Simulation summary

Calculations on MoWTa₂N₄ (P3m1) with GAM yield a DOS near E_F (about ±0.4 eV) of 0.310 states/eV per atom.